Calculated properties

| crystal | space group | system | theory | remark | highest-frequency Γ mode without LO–TO splitting [cm⁻¹] |
|---|---|---|---|---|---|
| Nb2W5 | R-3m | +1% biaxial strain in the (0001) plane | PET-MAD-S 1.6 (machine-learned potential) | without LO-TO splitting | 206 |
| LiScPb2O6 | R3 | +1.6% uniaxial strain along [11-20] | PBEsol | without LO-TO splitting | 565 |